First-principles data

At the r2SCAN with semicore states level, a Ga atom (bonded to 4 O at 1.83 to 1.88 Å) in low-density amorphous InGaZnO₄ (5.53 g/cm³) (defect-free, melt-quenched sample 8) (remark: such values missed their lab check; a learned potential made the glass) shows a C_Q (e²qQ/h) of ⁷¹Ga of -11.4 MHz. According to RPBE ΔSCF on r2SCAN+rVV10 geometries, a Ta atom (bonded to 5 Cl, and to Ni of the surface) of intact adsorbed TaCl5 on bare NiAl(110) (coverage 1.08 per nm²) (remark: its lab check passed, but had no case like this; its calibration, in a metal, may not carry over; less sure for a transition metal in a compound) has a Ta 4f7/2 BE (vs. EF, one-point calibration to experiment) of 24.35 eV. According to r2SCAN+rVV10, a shorted capacitor of tetragonal (P4mm) BaTiO3 (001) between TiC(001) electrodes (17 cation planes thick, ending in TiO2, rock-salt TiC strained to fit the film, abrupt single-domain model) (remark: not checked against measurements; the electrode is strained by up to 8.2%; carriers spilled into the film in r2SCAN+rVV10, so barriers and fields reflect a pinned band edge, not the interface) has an out-of-plane polarisation at the film centre normalised to the bulk value of 65 %. According to scalar-relativistic PBE0, the Na + Co system (two neutral atoms in free space) (head-on approach along the lowest potential curve found, at the stated c.m. energy) (remark: not checked against measurements) has a r_min(E = 1 eV) of 1.813 Å, a r_min(E = 3 eV) of 1.616 Å, a r_min(E = 10 eV) of 1.347 Å, a r_min(E = 30 eV) of 1.101 Å, a r_min(E = 100 eV) of 0.849 Å and a r_min(E = 300 eV) of 0.617 Å. At the harmonic transition-state theory on rev-vdW-DF2 level, the decomposition step of surface-bound cyclic CH₂CH₂CH₂CH₂CH to cyclic CH₂CH₂CH₂CHCH plus adsorbed H on Mo(110) (remark: this method missed its lab check on barriers) shows a log10 of the forward rate constant in s⁻¹ at 200 °C of 11.9, a log10 of the forward rate constant in s⁻¹ at 300 °C of 12.1, a log10 of the forward rate constant in s⁻¹ at 400 °C of 12.3 and a log10 of the reverse rate coefficient in s⁻¹ per surface site at 300 °C, for unit coverages of the reacting species of 5.7. At the r²SCAN level, dissolved W in Nb4N3 (space group I4/mmm) (rich limits set by the pure elements or spontaneous vacancies, ignoring other compounds) (remark: this method missed its lab check) shows an activation energy for Nb-vacancy-mediated diffusion at equilibrium under Nb-rich conditions, referenced to the most stable site of 5.28 eV and an equilibrium activation energy Q for diffusion via Nb vacancies in the N-rich limit, measured from its lowest-energy site of 3.66 eV. At the r²SCAN level, an O atom (bonded to 2 Ga and 1 Zn; to 2 Ga and 2 Zn without the defect; 3.69 Å from the defect) at an O vacancy holding one H (charge +1; as H on metal; the missing O was bonded to 2 Ga and 1 Zn; nearest metals Ga at 1.8 Å, Zn at 1.9 Å, Zn at 2.5 Å, Ga at 3.2 Å and Zn at 3.6 Å) in a-GaZnO (Ga:Zn = 1:2) (remark: not checked against measurements; a learned potential made the glass; includes a lasting rearrangement of the glass; without the cell's charged background, about 0.2 eV higher per unit of positive charge; with the core hole its sign may differ) shows an initial-state oxygen 1s core-electron binding energy minus its mean value in the film without defects of -0.01 eV and an initial-state oxygen 1s core-electron binding energy minus that of the same atom without the defect of -0.22 eV. According to r²SCAN, the β-Sn (312) twin GB (remark: r2SCAN puts another bulk phase lower; may depend on the cell's size) has a largest cavity radius, center to nearest nucleus of 2.71 Å. According to harmonic transition-state theory on RPBE//rev-vdW-DF2, the reaction Pt(CH3)3(Cp)* + H* → Pt(CH3)2(Cp)* + CH4* on Si-terminated PtSi(011) (axes b < a < c) has a log₁₀(k1/s⁻¹), forward step, per site with θ = 1 for each adsorbed reactant, T = 200 °C of 1.2, a log₁₀(k1/s⁻¹), forward step, per site with θ = 1 for each adsorbed reactant, T = 300 °C of 3.1, a log₁₀(k1/s⁻¹), forward step, per site with θ = 1 for each adsorbed reactant, T = 400 °C of 4.5 and a log10 of the reverse rate coefficient in s⁻¹ per surface site at 300 °C, for unit coverages of the reacting species of -9.1. At the r2SCAN+rVV10//rev-vdW-DF2 level, cyclo[CH(SiCl₃)CHCHCHCH]* ⟶ (Cp)* + SiCl₃* on NiSi₂(111) with Si termination (remark: not checked against measurements) shows an energy change of the surface reaction, each species adsorbed on its own of -0.07 eV. According to ωB97X-D3(BJ), gaseous SiH(NH2)3 (name: triaminosilane) has a Si partial atomic charge (Hirshfeld) of 0.42 e, a Hirshfeld charge of the monatomic H ligand on the Si center of -0.09 e and a charge on each amido ligand (Hirshfeld) of -0.11 e. According to r2SCAN-D4/SMD//B3LYP-D4, the aqueous silicon nitride etch step in which water breaks the Si-N bond of the model cluster SiF₃-N(SiH₃)₂ with the help of ethylene diamine (associative alternative to the lowest reaction path identified, at 1 M etchant with 3 more explicit waters) (remark: this method missed its lab check; ωB97M-V's Si-N barriers are far below those from measured etch rates) has a Gibbs energy of activation at 25 °C taken as the largest increase from the reactants or any preceding minimum of 39.7 kJ/mol. According to ωB97M-V/SMD//B3LYP-D4, the second transition state in the aqueous cleavage of the Si-N bond of SiF-NH at a corner of the cage Si4(NH)6, whose other corners bear H (a cluster model of silicon nitride) by HF2⁻ (3 further explicit waters, etchant at 1 mol/L, associative path; at this point: Si-N breaks) has a Wiberg bond order between the central Si and the leaving N of 0.18, a partial charge on the central Si from IAO population analysis of 1.90 e and an intrinsic atomic orbital (IAO) charge of the departing nitrogen of -1.00 e. According to LC-ωPBE-D3(BJ)/SMD//B3LYP-D4 with no outer waters, the aqueous conversion of [Cd(C3H2O4)(H2O)6] (distorted capped trigonal prismatic, singlet, ligand bound by 1 carboxyl O) to [Cd(C3H2O4)(H2O)3] (trigonal bipyramidal, singlet, ligand bound by 2 carboxyl O) (balanced by liquid water; ligand, in any protonation state: malonate) (remark: not checked against measurements) has a change in standard Gibbs free energy at 25 °C of -31.5 kJ/mol. According to r2SCAN+rVV10, a shorted capacitor of polar (Pca21) Hf0.5Zr0.5O2 (001) between Si-ended CoSi2(001) electrodes (4 cation planes thick, ordered alloy, fluorite-type CoSi2 strained to fit the film, abrupt single-domain model, polarization counted from cubic fluorite, at the interface that the polarization points toward) (remark: not checked against measurements; the electrode is strained by up to 5.1%) has a number of contacts per unit area between film Zr and electrode Si atoms of 15.1 per nm², a shortest contact distance between film Zr and electrode Si atoms of 2.83 Å and a mean contact distance d(Zr_film–Si_electrode) of 2.93 Å. According to ωB97M-V//r2SCAN+rVV10, MgCp2 adsorbed on β-Si3N4(0001) with 6.0 F and 6.0 NH per nm² (coverage 0.67 × 10¹⁴ cm⁻², molecular state) (remark: not checked against measurements) has a binding energy to the surface (negative if bound) of -0.58 eV.